First-principles data

Task: estimate the r²SCAN result for Th3Si2 (P4/mbm).
Answer: reflectance (450 nm) 58 %, reflectance (550 nm) 62 %, reflectance (633 nm) 65 % and reflectance (650 nm) 65 %

Task: estimate the r²SCAN result for calcium gallium silicide (Ca₄Ga₃Si) (Pmm2).
Answer: reflectance (450 nm) 39 %, reflectance (550 nm) 51 %, reflectance (633 nm) 47 % and reflectance (650 nm) 44 %

Q: What does r²SCAN give for terbium manganese copper phosphide (Tb₂Mn₃Cu₉P₇) (P6̄)?
A: The reflectance (450 nm) is 46 %, the reflectance (550 nm) is 50 %, the reflectance (633 nm) is 50 % and the reflectance (650 nm) is 50 %.

Q: What does r²SCAN give for the Yb-Rh-Sn compound YbRhSn (P6̄2m)?
A: The reflectance (450 nm) is 51 %, the reflectance (550 nm) is 50 %, the reflectance (633 nm) is 56 % and the reflectance (650 nm) is 59 %.

Task: estimate the r²SCAN result for platinum aluminum germanide (Pt₅Al₂Ge) (Pbam).
Answer: reflectance (450 nm) 50 %, reflectance (550 nm) 55 %, reflectance (633 nm) 56 % and reflectance (650 nm) 57 %

Q: What does r²SCAN give for MgZr₃NiIr₂Al₂ (Amm2)?
A: The reflectance (450 nm) is 52 %, the reflectance (550 nm) is 57 %, the reflectance (633 nm) is 57 % and the reflectance (650 nm) is 57 %.

Task: estimate the r²SCAN result for zirconium gallium antimonide (Zr₁₀GaSb₆) (P3̄1m).
Answer: reflectance (450 nm) 45 %, reflectance (550 nm) 49 %, reflectance (633 nm) 52 % and reflectance (650 nm) 52 %

Task: estimate the r²SCAN result for the Ca-In-Sn compound Ca₄In₂Sn₅ (P2/m).
Answer: reflectance (450 nm) 65 %, reflectance (550 nm) 70 %, reflectance (633 nm) 71 % and reflectance (650 nm) 72 %

Q: What does r²SCAN give for titanium copper aluminum carbide (Ti₃CuAl₂C) (Fd3̄m)?
A: The reflectance (450 nm) is 47 %, the reflectance (550 nm) is 53 %, the reflectance (633 nm) is 53 % and the reflectance (650 nm) is 53 %.

Q: What does r²SCAN give for the Mg-Pt-In compound MgPt₂In₄ (R3̄m)?
A: The reflectance (450 nm) is 47 %, the reflectance (550 nm) is 68 %, the reflectance (633 nm) is 74 % and the reflectance (650 nm) is 75 %.

Q: What does r²SCAN give for Zn3Al9S16 (R3m)?
A: The reflectance (450 nm) is 19 %, the reflectance (550 nm) is 16 %, the reflectance (633 nm) is 14 % and the reflectance (650 nm) is 13 %.

Task: estimate the r²SCAN result for the Cu-Zn-Al compound CuZnAl (P2₁/m).
Answer: reflectance (450 nm) 76 %, reflectance (550 nm) 71 %, reflectance (633 nm) 69 % and reflectance (650 nm) 69 %

Task: estimate the r²SCAN result for the Sr-Ru-Al compound SrRu₂Al₁₀ (Cmcm).
Answer: reflectance (450 nm) 59 %, reflectance (550 nm) 58 %, reflectance (633 nm) 56 % and reflectance (650 nm) 55 %

Task: estimate the r²SCAN result for platinum ruthenium oxide (PtRuO₄) (Cmmm).
Answer: reflectance (450 nm) 34 %, reflectance (550 nm) 34 %, reflectance (633 nm) 33 % and reflectance (650 nm) 33 %

Task: estimate the r²SCAN result for Mn6Zn2CN (P4/mmm).
Answer: reflectance (450 nm) 46 %, reflectance (550 nm) 49 %, reflectance (633 nm) 46 % and reflectance (650 nm) 46 %

Task: estimate the r²SCAN result for the La-Mg-Au-Ga compound LaMgAuGa₂ (Imm2).
Answer: reflectance (450 nm) 56 %, reflectance (550 nm) 55 %, reflectance (633 nm) 60 % and reflectance (650 nm) 60 %

Q: What does r²SCAN+rVV10 give for bismuth tin telluride (Bi₂Sn₂Te₅) (P3̄m1)?
A: The reflectance (450 nm) is 71 %, the reflectance (550 nm) is 62 %, the reflectance (633 nm) is 61 % and the reflectance (650 nm) is 60 %.

Task: estimate the r²SCAN result for barium platinum germanide (BaPt₄Ge) (C2/m).
Answer: reflectance (450 nm) 51 %, reflectance (550 nm) 55 %, reflectance (633 nm) 54 % and reflectance (650 nm) 55 %

Q: What does r²SCAN+rVV10 give for La2MgCoSb (P4/mmm)?
A: The reflectance (450 nm) is 51 %, the reflectance (550 nm) is 45 %, the reflectance (633 nm) is 40 % and the reflectance (650 nm) is 39 %.

Task: estimate the r²SCAN result for LaIrPt (Imma).
Answer: reflectance (450 nm) 52 %, reflectance (550 nm) 59 %, reflectance (633 nm) 64 % and reflectance (650 nm) 65 %

Task: estimate the r²SCAN result for the Ti-Nb-Rh compound TiNb₆Rh (Cmmm).
Answer: reflectance (450 nm) 58 %, reflectance (550 nm) 65 %, reflectance (633 nm) 67 % and reflectance (650 nm) 67 %

Q: What does r²SCAN give for calcium aluminum silicide (Ca₃Al₄Si₂) (P6̄2m)?
A: The reflectance (450 nm) is 59 %, the reflectance (550 nm) is 56 %, the reflectance (633 nm) is 57 % and the reflectance (650 nm) is 57 %.

Q: What does r²SCAN give for strontium gold tin germanide (Sr₂Au₃Sn₄Ge) (P4̄m2)?
A: The reflectance (450 nm) is 53 %, the reflectance (550 nm) is 54 %, the reflectance (633 nm) is 55 % and the reflectance (650 nm) is 55 %.

Task: estimate the r²SCAN+rVV10 result for barium tantalum arsenide (Ba₂TaAs₃) (Cmcm).
Answer: reflectance (450 nm) 38 %, reflectance (550 nm) 35 %, reflectance (633 nm) 36 % and reflectance (650 nm) 36 %